r²SCAN run on Na2PdPtP2S8 [Fmmm] finished: volume = 23.8 Å^3/atom
HSE06 run on trigonal tungsten ruthenium nitride WRu₅N₃ [P3m1] finished: volume = 11.0 Å^3/atom